Crystal; Symmetry; System; Theory; Remark; Highest phonon wavenumber at q = 0 (without LO–TO splitting) [cm-1]
V4Mo; R-3m; at 12 GPa; r2SCAN; without LO-TO splitting; 289
YBiO2I2; P4mm; -; r2SCAN+D3(BJ); without LO-TO splitting; 478
GeSiC₂; R3m; -; PET-OMAD-S (machine-learned potential); without LO-TO splitting; 801
Cs₃CuF₆; P1̄; at 4 GPa; PBEsol; without LO-TO splitting; 503
Rb₂PbO₃; Cmc2₁; -; PBEsol; without LO-TO splitting; 578
CaPdZnGe; R3m; -; PET-MAD-S 1.6 (machine-learned potential); without LO-TO splitting; 228
ilmenite-type MnNiO3; R-3; -3% biaxial strain in the (0001) plane; HSE06; without LO-TO splitting; 732
GaAsSiTe; P3m1; -; rev-vdW-DF2; without LO-TO splitting; 415
GdAlO₃; R3̄c; -; HSE06; without LO-TO splitting; 779
RbVBr6; C2/m; on the lattice of CsVBr6; r2SCAN; without LO-TO splitting; 227
Ga4PAsSb2; R3m; at 1.5 GPa; PBEsol; without LO-TO splitting; 353
CaSn₂Sb; P4/mmm; -4.5% biaxial strain in the (001) plane, other dimensions held; LDA; without LO-TO splitting; 224
AuInTe2; I-42d; -; PBEsol; without LO-TO splitting; 165
SnBeSeTe; P6₃mc; -; rVV10; without LO-TO splitting; 434
SiNH₆F; R3m; -; vdW-DF3-opt1; without LO-TO splitting; 2823
Cd4SSe2Te; P3m1; -; PET-OMat-S (machine-learned potential); without LO-TO splitting; 257
Ti₄Fe; I4/m; -; EAM (force field); without LO-TO splitting; 301
BeCdSeTe; Pmm2; +1% biaxial strain in the (100) plane; HISS; without LO-TO splitting; 471
CsLiMnTe₂; I4̄m2; +0.8% biaxial strain in the (001) plane; PBEsol; "not the ground state; without LO-TO splitting"; 320
HfMoS₃Te; P3m1; +1.6% biaxial strain in the (0001) plane; rev-vdW-DF2; without LO-TO splitting; 379
Ag₂ZnSnTe₄; I4̄; -; SevenNet-l3i5 (machine-learned potential); without LO-TO splitting; 164
Y₂RuNiZn; Imm2; +2% biaxial strain in the (001) plane, other dimensions held; PBEsol; without LO-TO splitting; 190
TiNiSi; P63mc; -; PET-OMat-S (machine-learned potential); without LO-TO splitting; 377
Fr₄ZnSb₂; R3̄m; -; r2SCAN; without LO-TO splitting; 277